With r2SCAN, we obtain for an O atom (bonded to 1 In, 1 Ga and 1 Zn; 2.87 Å from the defect) at an O vacancy holding one H (charge +1; as H on metal; the missing O was bonded to 1 Ga and 2 Zn; nearest metals Ga at 1.8 Å, Zn at 1.9 Å, Zn at 2.1 Å, Zn at 2.9 Å and Ga at 3.3 Å) in amorphous InGaZnO_x (In/Ga/Zn molar ratio 2/1/3) (remark: such values missed their lab check; a learned potential made the glass) a ¹⁷O NMR quadrupolar coupling parameter C_Q of 4.07 MHz and an EFG asymmetry parameter η of 0.30. With ωB97M-V//r²SCAN+rVV10, we obtain for the ligand transfer Cl* + Zn(CH3)2 → CH3* + ZnCl(CH3), which hands CH3 to a top Cu atom (originally bonded to 3 Cl) on CuCl(110) (1.60 nm² cell) (remark: not checked against measurements; the product has a lower form; the whole slab distorted, so it may not be the real surface) an E_rxn, isolated reactants to isolated products of 1.22 eV and a reaction energy of the product desorption step of 1.36 eV. With DD-r²SCAN, we obtain for Ca on Ga's site next to Mg on Ga's site in wurtzite GaN (space group P63mc) (in its lowest form at each charge) (remark: not checked against measurements) a lowest principal value of the force dipole tensor at defect charge q = 0 (positive when it dilates the crystal) of 13.9 eV, a P_2 (q = 0), elastic dipole tensor eigenvalue with P_1 ≤ P_2 ≤ P_3 (positive for expansion) of 20.8 eV and a largest principal value of the elastic dipole tensor in charge state 0 (positive for lattice expansion) of 21.3 eV. With LAK on r²SCAN geometries, we obtain for an O atom (bonded to 2 Ga and 1 Zn; 2.85 Å from the defect) at interstitial H (charge -1; as H on metal; nearest metals Zn at 1.7 Å, Zn at 1.7 Å, Ga at 2.5 Å, Ga at 3.1 Å and Ga at 3.3 Å) in a-GaZnO (Ga:Zn = 2:1) (remark: such values missed their lab check; a learned potential made the glass; usually not the lowest form at this charge; includes a lasting rearrangement of the glass) a ¹⁷O NMR quadrupolar coupling parameter C_Q of 5.49 MHz. With r2SCAN, we obtain for a pair made of boron on a lattice site and a silicon self-interstitial in diamond cubic silicon (net magnetization 0 μB (q = +1), 1 μB (q = 0)) (remark: one charge is never the lowest (negative U); from an extrapolated curve; such barriers missed their lab check, and real ones can be far lower) a classical barrier for electron capture at charge state +1 (configuration-coordinate diagram) of 0.17 eV, an electron capture barrier from Marcus theory (initial charge state +1) of 0.11 eV and an E_b (Marcus), hole capture, q = 0 of 0.00 eV. With rev-vdW-DF2 with HSE06 band edges, we obtain for a tungsten dopant on a gallium site in ordered Ga0.25Al0.75P (space group P-43m, No. 215) (ordered structure, atoms exchanged with the bulk elements) (remark: not checked against measurements) a formation energy for E_F in the middle of the band gap of 3.29 eV and a thermodynamically stable charge state at E_F = E_VBM + E_g/2 of 1 e. With HSE06, we obtain for a chromium dopant on a germanium site in ordered GeSe0.25S0.75 (space group P-1, No. 2) (ordered alloy, 2i site coordinated by 2 S and 1 Se, mean distance 2.48 Å) a nearest-neighbour Cr–S distance, charge state +1 of 2.37 Å, a Cr dopant offset from the lattice site at q = +1 of 0.72 Å, a nearest-neighbour Cr–S distance, charge state 0 of 2.42 Å, a Cr dopant offset from the lattice site at q = 0 of 0.69 Å, a nearest-neighbour Cr–S distance, charge state -1 of 2.50 Å and a Cr dopant offset from the lattice site at q = -1 of 0.76 Å. Calculations on a surface Zn atom (bonded to 3 O, and to C of the adsorbate; 1.0 Å below the adsorbate-free surface's top heavy atom) beside reacted AlMe3 (split into C2H6Al (on O) and CH3 (on Zn)) on (0001) face of wurtzite-structure ZnO after hydroxylation, carrying 5.6 OH bridges per nm² (areal coverage of 0.92 per square nanometer) with r²SCAN ΔSCF on r²SCAN+rVV10 geometries (remark: its lab check passed, but had no case like this; the slab has an unscreened polarization field; the slab's own field lowers the top's lines by roughly 0.2 eV against the substrate's; its calibration, in a metal, may not carry over; other products may be lower) yield an E_B(Zn 2p3/2) (adsorbate-free surface E_vac = 0, calibrated to one experimental line) of 1023.76 eV. With HSE06, we obtain for interstitial H in amorphous Sn-Zn oxide (Sn:Zn = 1:2) (remark: a learned potential made the glass; not checked against measurements; only 6 of 18 sites gave a value; in r2SCAN it would probably ionise first at some sites) a σ over sites of the lowest single-hop barrier for metal-bonded H to hydroxyl, charge -1 of 0.25 eV. With r2SCAN, we obtain for C diffusion along the (10-11)[1-210] symmetric tilt grain boundary in hcp Ru (remark: this method missed its lab check) an activation energy for diffusion along [1-210] (including any defect formation energy) of 1.01 eV, an activation energy for diffusion along [10-1-2] (including any defect formation energy) of 1.87 eV, an activation energy difference relative to bulk diffusion, along the easiest direction of -0.44 eV and a Q_gb − Q_v + E_seg (minimum over directions, E_seg < 0 for segregation) of -0.89 eV. Calculations on a pair made of a niobium dopant on a zirconium site and an oxygen self-interstitial in monoclinic zirconium oxide (space group P2_1/c, No. 14) (charge -2, spin 1/2, about C1 symmetry, nucleus: Nb with 8 O at 2.04 to 2.39 Å, part of the defect and with the most spin) with DD-PBE0 on HSE06 geometries yield an atomic spin population (Voronoi partitioning) of 0.769 electrons. Calculations on an O atom (bonded to 3 Ga; 2.59 Å from the defect) (the lower in shift of 2 such) at an O vacancy holding one H (charge -1; as H on metal; the missing O was bonded to 3 Ga; nearest metals Ga at 1.9 Å, Ga at 2.0 Å, Ga at 2.2 Å, Ga at 3.0 Å and Ga at 3.2 Å) in a-Ga2O3 with r2SCAN (remark: not checked against measurements; a learned potential made the glass; metals trap two of the electrons; without the cell's charged background, about 0.2 eV higher per unit of positive charge; with the core hole its sign may differ) yield an initial-state O 1s core-level shift (CLS) from the mean O binding energy in the defect-free film of -0.67 eV and an initial-state O 1s core-level binding energy shift relative to the same atom in the defect-free structure of -0.61 eV. With PBEsol on HSE06 geometries, we obtain for a pair made of a carbon dopant on an oxygen site and an yttrium dopant on an aluminum site in sapphire (aluminium oxide) (charge 0, spin 1, about C1 symmetry, nucleus: Al with 5 O at 1.84 to 2.02 Å and 1 C at 2.10 Å, 2.1 Å from the atom with the most spin) a quadrupole coupling constant C_Q(²⁷Al) of -4.18 MHz and an atomic spin population (Voronoi partitioning) of 0.056 electrons. Calculations on a single Ta adatom on Al(111) under 1.5% of biaxial compression with transition-state theory on PBEsol (remark: not checked against measurements; the prefactor is assumed, and may be tenfold off) yield a surface-diffusion hop rate per path, lowest-barrier direction, 25 °C of 5.9e+09 s⁻¹, a surface-diffusion hop rate per path, lowest-barrier direction, 100 °C of 3e+10 s⁻¹, a surface-diffusion hop rate per path, lowest-barrier direction, 250 °C of 2.1e+11 s⁻¹ and a surface-diffusion hop rate per path, lowest-barrier direction, 400 °C of 6.4e+11 s⁻¹. With ωB97M-V//r²SCAN+rVV10, we obtain for the reaction S-H* + AlMe3 → S-AlMe2* + CH4 (first ligand exchange) on 2×1-reconstructed Ge(100) with SH and H sharing each dimer and no alternation of the SH side along the row (1.28 nm² slab cell) (remark: r2SCAN+rVV10 missed its lab check on barriers) an E_a from the adsorbed state of 0.75 eV, a transition-state energy relative to the separated reactants of -0.07 eV, a barrier for the back reaction of the adsorbed products of 2.12 eV and an overall energy barrier including desorption (largest rise from any state to a later one) of 0.75 eV. Calculations on a single O adatom on Re(0001) with RPBE (remark: not checked against measurements) yield an atomic adsorption energy with respect to the isolated atom (negative means binding) of -6.193 eV.